DFT results

According to PBEsol+D3, monoclinic C₃BrN in P2₁/m (at p = 1 GPa) has an atomic volume of 16 Å³ per atom.